Computed values

r²SCAN+rVV10 predicts that antipolar orthorhombic Pbca Hf0.5Zr0.5O2 with a titanium cation fraction of 12.5% (epitaxially strained to the (001) plane of the polar phase at 0% biaxial strain, in its own lowest-energy orientation, single Hf14Zr14Ti4O64 SQS) has an ECN of Ti of 6.5, an average first-shell bond length of Ti of 2.042 angstrom, an ECN of Hf of 6.9, an average first-shell bond length of Hf of 2.130 angstrom, an ECN of Zr of 6.8 and an average first-shell bond length of Zr of 2.142 angstrom.

r²SCAN+rVV10 predicts that a (111) superlattice of perovskite BaTiO3 and BaSnO3 (2 and 2 cation planes in turn, stress-free, space group R-3m) (remark: not checked against measurements; its symmetry isn't settled) has an ECoN(Ti) of 6, a max. Ti displacement from ideal site of 0.03 angstrom, an average bond length dav of Sn of 2.060 angstrom, a minimum Sn bond distance d_min of 2.048 angstrom, an ECoN(Sn) of 6 and a max. Sn displacement from ideal site of 0.04 angstrom.